| Compound | Case | Theory | Remark | Result |
|---|---|---|---|---|
| amorphous SiO2 with 4.1 OH per nm² | etch step (*O)SiCl3 + HCl(g) + H2O(g) → *OH + H2O(g) + SiCl4(g) (HCl breaking the last Si-O back bond, with H2O as the proton's relay; once the site has reacted with 2 HCl), at the Si that starts bonded to O at 1.61, Cl at 2.01, Cl at 2.03 and Cl at 2.04 Å, whose 1.61 Å bond breaks, 1.45 nm² cell | RPBE//r2SCAN+rVV10 | not checked against measurements; a proton is already shared or passed in the adsorbed state; one patch of a glass that a learned potential made; one site of one small amorphous model; the surface is metastable, as it has a lower form | co-adsorption energy of both molecules before reaction (negative if bound) -0.38 eV |
| Si(110) with a single hydrogen atom chemisorbed on each first-layer silicon atom | etch step (*Si)(*SiH)SiF2 + HF(g) + H2O(g) → (*Si)SiF3 + *SiH2 + H2O(g) (HF breaking the Si-Si chain bond, with H2O as the proton's relay; once the site has reacted with 1 HF), lateral cell size: 1.25 nm² | RPBE//r2SCAN+rVV10 | not checked against measurements | co-adsorption energy of both molecules before reaction (negative if bound) -0.38 eV; reaction energy (from the separated reactants to the separated products) -0.11 eV; reaction energy (from the separated reactants to the separated products, at the best site found) -0.17 eV; reaction energy (from the separated reactants to the adsorbed products, before desorption) -0.17 eV; desorption energy of the gaseous product 0.06 eV |